Computed values

crystal  space group  system  theory  remark  highest-frequency Γ mode without LO–TO splitting [cm⁻¹]
FrAg4Br5  Immm  on the lattice of FrK4Br5  PBEsol  without LO-TO splitting  216
In2Al2AsP3  P3m1  -  PBEsol+SOC  without LO-TO splitting  430
trigonal Ru3Al2Sn intermetallic  P-3m1  -  HSE06  without LO-TO splitting  304
rhombohedral ordered In0.375Ga0.375Al0.25N  R3m  -  PBEsol  without LO-TO splitting  795